Within LDA, Sb (space group Im-3m) (remark: doubtful: it includes the strain energy of another functional's geometry) is found to have a total energy with respect to the Pm-3m structure of 180.6 meV/atom.

Within PET-OMat-S (machine-learned potential), InGaAlSb3 (space group Cm) (ordered, space group Cm, 57% unlike pairs) is found to have a cell volume per atom of 32 Å^3/atom.